When ordered AlP0.25As0.75 in Amm2, no. 38 is calculated with GFN1-xTB (tight binding), the V/N is 22 Å³/atom.

We ran HSE06+D3(BJ) on NbPtS2Se2 in Cm, no. 8 and found that its computed energy gap is 0.0 eV.

When W2Ru3Ni in Cm, no. 8 (+2.4% equibiaxial strain in (100), other strain components zero) is calculated with optPBE-vdW, the density of electronic states g(E) within roughly 0.2 eV on either side of the Fermi level is 1.166 states/eV per atom, the E_strain is 27.79 meV/atom and the average in-plane stress (tensile positive) is 12.39 GPa.

When Pb3Te2Br2 in C2/m, no. 12 (biaxially strained by -0.75% in the (001) plane) is calculated with PET-MAD-S 1.6 (machine-learned potential), the V/N is 38 Å³/atom.

We ran HISS on C10H4Br2N4S4 in P21/c, no. 14 and found that its computed energy gap is 2.0 eV.

When La6FeCoC8 in P-1, no. 2 is calculated with PET-OMat-S (machine-learned potential), the arithmetic mean of the Voigt and Reuss shear moduli is 26.63 GPa, the isotropic Young's modulus in the Voigt–Reuss–Hill (VRH) scheme is 72.66 GPa, the νH is 0.364, the isotropic aggregate VP is 4.446 km s⁻¹, the shear sound speed (polycrystalline) is 2.054 km s⁻¹ and the Debye temperature ΘD from the average sound velocity is 267.0 K.

When Ag5Li3 in P4/mmm, no. 123 (+1% equibiaxial strain in (110), other strain components zero) is calculated with optB88-vdW, the density of electronic states g(E) within roughly 0.2 eV on either side of the Fermi level is 0.357 states/eV per atom.

We ran PBEsol on ordered Ba0.5Sr0.5PtSn3 in Amm2, no. 38 (remark: doubtful) and found that its density of electronic states g(E) within roughly 0.2 eV on either side of the Fermi level is 0.404 states/eV per atom.

We ran r2SCAN on CsLiHgF6 in P-31c, no. 163 and found that its density of electronic states g(E) within roughly 0.4 eV on either side of the Fermi level is 0.602 states/eV per atom.

When ordered Al0.75Ga0.25O in C2, no. 5 (+2% equibiaxial strain in (001), other strain components zero) is calculated with LDA, the directionally averaged hole effective mass (harmonic mean) is 1.287 m_e.

When MgH12TeO9 in R3, no. 146 is calculated with r2SCAN, the elastic stiffness c33 is 41.44 GPa, the elastic stiffness c44 is 10.07 GPa, the νH is 0.331, the isotropic aggregate VP is 4.715 km s⁻¹, the shear sound speed (polycrystalline) is 2.371 km s⁻¹ and the Debye temperature ΘD from the average sound velocity is 383.1 K.

When LaYO3 (lanthanum yttrium oxide) in Imma, no. 74 (biaxially strained by +2% in the (100) plane) is calculated with PBEsol, the V/N is 15 Å³/atom.

We ran r2SCAN on rutile SnO2 in P42/mnm (+3% biaxial strain in the (100) plane, other dimensions held) and found that its computed direct gap Eg,dir is 1.062 eV. As measured, unstrained SnO2 (P42/mnm) has a band gap of 3.5 eV (approximate).

We ran AM05 on Rb2CuTlF6 in Fm-3m, no. 225 and found that its net spin moment is 0.0 μ_B/atom.

When ordered Sc0.6In0.4N in Immm, no. 71 (biaxially strained by +1.5% in the (100) plane) is calculated with HSEsol, the computed energy gap is 2.0 eV.

When WSiC2 in R3m, no. 160 (uniaxially strained by +1.6% along [1-100], zero transverse strain) is calculated with r2SCAN+rVV10, the density of electronic states g(E) within roughly 0.2 eV on either side of the Fermi level is 0.389 states/eV per atom and the average band velocity magnitude at EF is 3.490 10⁵ m/s.